| Crystal | Symmetry | Functional | d_NN(In–Se) [Å] | d_NN(U–Se) [Å] | d_NN(Na–Se) [Å] |
|---|---|---|---|---|---|
| Na3InU3Se8 | R-3m, No. 166 | r2SCAN+rVV10 | 2.83 | 2.89 | 2.99 |